Fe3Al2Ge (P63/mmc), (10-10) surface, 8.4 Å film
functional: hybrid DFT (HSE06)
remark: doubtful: it includes the strain energy of another functional's geometry
surface energy per unit area: 1.51 J m-2

Rh2MnZr(110) surface (Fm-3m), 4.4 Å thick layer
functional: hybrid DFT (HSE06)
remark: doubtful: it includes the strain energy of another functional's geometry
surface energy per unit area: 1.88 J m-2

LuWO4 (P2/c), (010) surface, 16.4 Å film
functional: DFT (PBEsol)
surface energy per unit area: 0.78 J m-2

HfN (P63/mmc), (10-10) surface, 10.8 Å film
functional: DFT (r2SCAN)
surface energy per unit area: 2.22 J m-2

Ni7Pt3(110) surface (C2/m), 14.0 Å thick layer
functional: MEAM (force field)
surface energy per unit area: 1.98 J m-2

Cu2CaS2(11-20) surface (P-3m1), 7.7 Å thick layer
functional: r²SCAN+D4
surface energy per unit area: 0.79 J m-2

MgBa2F6(10-10) surface (P-3m1), 9.9 Å thick layer
functional: r²SCAN+SOC
remark: doubtful: it includes the strain energy of another functional's geometry
surface energy per unit area: 0.70 J m-2

BaTeSe2(001) surface (C2/c), 10.8 Å thick layer
functional: hybrid DFT (HSE06)
remark: doubtful: it includes the strain energy of another functional's geometry
surface energy per unit area: 0.14 J m-2

Ti2Al3 (I4/mmm), (100) surface, 5.6 Å film
functional: DFT (PBEsol)
surface energy per unit area: 1.60 J m-2

Zn5S2SeTe2 (I-4m2), (100) surface, 6.1 Å film
functional: MACE-MPA-0 (machine-learned potential)
surface energy per unit area: 0.28 J m-2

AuRuLa4(100) surface (C2/c), 8.3 Å thick layer
functional: hybrid DFT (HSE06)
remark: doubtful: it includes the strain energy of another functional's geometry
surface energy per unit area: 0.81 J m-2

ZnRh4Zr2Sc(11-20) surface (R-3m), 4.5 Å thick layer
functional: DFT (PBEsol)
surface energy per unit area: 1.74 J m-2

Bi3PtBa(010) surface (Pmn21), 13.1 Å thick layer
functional: vdW-DF3-opt2
remark: doubtful: it includes the strain energy of another functional's geometry
surface energy per unit area: 0.43 J m-2

Al6Cu3Mn(11-20) surface (P3m1), 4.1 Å thick layer
functional: hybrid DFT (HSE06)
remark: doubtful: it includes the strain energy of another functional's geometry
surface energy per unit area: 1.05 J m-2

Co8Mn(001) surface (I4/mmm), 5.2 Å thick layer
functional: PET-OMat-S (machine-learned potential)
surface energy per unit area: 2.55 J m-2

hcp Ru (P63/mmc), (10-11) surface, 10.2 Å film
functional: PET-OMat-S (machine-learned potential)
surface energy per unit area: 2.91 J m-2

CaO2 (Pna21), (100) surface, 10.5 Å film
functional: PBEsol+D3(BJ)
remark: doubtful: it includes the strain energy of another functional's geometry
surface energy per unit area: 1.60 J m-2

YRhPO (P4/nmm), (100) surface, 7.8 Å film
functional: MS-B86bl
remark: doubtful: it includes the strain energy of another functional's geometry
surface energy per unit area: 1.12 J m-2

PdRh2Ru(110) surface (P4/mmm), 7.6 Å thick layer
functional: MACE-MPA-0 (machine-learned potential)
surface energy per unit area: 2.22 J m-2

Cs3Ag2Cl3Br2 (I4/mmm), (100) surface, 5.1 Å film
functional: PET-OMAD-S (machine-learned potential)
surface energy per unit area: 0.12 J m-2

Ir2Si(100) surface (Pnma), 10.5 Å thick layer
functional: DFT (r2SCAN)
surface energy per unit area: 2.54 J m-2

In6Mg2Sr(100) surface (Immm), 8.9 Å thick layer
functional: hybrid DFT (HSE06)
remark: doubtful: it includes the strain energy of another functional's geometry
surface energy per unit area: 0.64 J m-2

Co2CaP2(100) surface (P4/nmm), 3.8 Å thick layer
functional: DFT (r2SCAN)
remark: doubtful
surface energy per unit area: 1.06 J m-2

SnPb3S4(10-10) surface (R-3m), 6.0 Å thick layer
functional: DFT (r2SCAN)
surface energy per unit area: 0.36 J m-2